Computed values

ZrSiTe, sheet, +3% uniaxial strain along a shortest lattice vector, other dimensions held by DFT-r2SCAN (remark: doubtful) => energy relative to the unstrained structure 11.22 meV/atom
Hf2Zr3N4 (P-3m1), +3% biaxial strain in the (0001) plane, other dimensions held by r2SCAN-L => energy relative to the unstrained structure 35.87 meV/atom, mean in-plane stress σ_∥ (positive = tensile) 14.11 GPa
Ag2SiTe3 (Imm2), +1.5% uniaxial strain along [100], other dimensions held by SCAN+rVV10 => energy relative to the unstrained structure 1.482 meV/atom, uniaxial normal stress (compression negative) 1.113 GPa
PuB2C (R-3m), +3% biaxial strain in the (10-10) plane by PET-OMat-S (machine-learned potential) => energy relative to the unstrained structure 20.03 meV/atom, mean in-plane stress σ_∥ (positive = tensile) 8.918 GPa
hexagonal La2O2S, +3% biaxial strain in the (0001) plane by DFT (LDA) => energy relative to the unstrained structure 20.21 meV/atom, mean in-plane stress σ_∥ (positive = tensile) 5.385 GPa
RuTiTaO6 (P4_2nm), -1% biaxial strain in the (001) plane by PET-OMat-S (machine-learned potential) => energy relative to the unstrained structure 2.262 meV/atom, mean in-plane stress σ_∥ (positive = tensile) -3.205 GPa
Ba2La2Cu2Se3S3 (Pm), +1.5% biaxial strain in the (001) plane by DFT-PBEsol => energy relative to the unstrained structure 3.790 meV/atom, mean in-plane stress σ_∥ (positive = tensile) 1.519 GPa
KAg2PCl6 (R3), +1% biaxial strain in the (0001) plane by DFT-PBEsol => energy relative to the unstrained structure 0.339 meV/atom, mean in-plane stress σ_∥ (positive = tensile) 0.198 GPa